Calculated properties

We ran r2SCAN+D4 on TaNb8C3P5SBr (space group No. 156) and found that its density is 7.09 g/cm³, its energy above competing phases is 44 meV/atom and its states at Fermi level is 0.29 per eV per atom.
We ran HSE on BaCa7Mn15BeP16 (space group No. 156) and found that its density is 3.54 g/cm³ and its energy above competing phases is 24 meV/atom.
We ran r²SCAN on Sr3Al3TaSi2O14 (space group P321) and found that its density is 4.55 g/cm³, its energy above competing phases is -12 meV/atom and its cohesive energy is 6.49 eV/atom.
When CsAlW2O8 (space group No. 164) is calculated with r2SCAN+rVV10, the density is 5.13 g/cm³, the energy above competing phases is 54 meV/atom and the cohesive energy is 6.25 eV/atom.
When Co9Se6S2 (space group No. 225) is calculated with r²SCAN, the density is 6.67 g/cm³, the energy above competing phases is 80 meV/atom, the cohesive energy is 4.00 eV/atom and the states at Fermi level is 0.39 per eV per atom.
We ran r²SCAN on MnRu3Ga4 (space group No. 229) and found that its density is 9.73 g/cm³, its cohesive energy is 4.53 eV/atom and its states at Fermi level is 0.295 per eV per atom.
We ran r²SCAN on Sr3Ir8Ge7Si (space group No. 38) and found that its density is 11.00 g/cm³, its energy above competing phases is 76 meV/atom, its cohesive energy is 5.57 eV/atom and its states at Fermi level is 0.32 per eV per atom.
We ran r2SCAN+rVV10 on RbInSbTe (space group P-1) and found that its density is 4.84 g/cm³ and its cohesive energy is 2.83 eV/atom.
We ran r²SCAN on D024 ThPd3 and found that its density is 12.36 g/cm³, its energy above competing phases is -100 meV/atom, its cohesive energy is 5.51 eV/atom and its states at Fermi level is 0.22 per eV per atom.
When MoOsIr2 (space group No. 63) is calculated with r²SCAN, the density is 19.41 g/cm³, the energy above competing phases is -16 meV/atom, the cohesive energy is 7.31 eV/atom and the states at Fermi level is 0.46 per eV per atom.
We ran r2SCAN+rVV10 on Cd2SiTe4 (space group No. 82) and found that its density is 5.61 g/cm³, its energy above competing phases is 0 meV/atom and its cohesive energy is 2.83 eV/atom.
When InGaS2 (space group No. 140) is calculated with r²SCAN, the density is 4.49 g/cm³, the cohesive energy is 3.49 eV/atom and the states at Fermi level is 0.028 per eV per atom.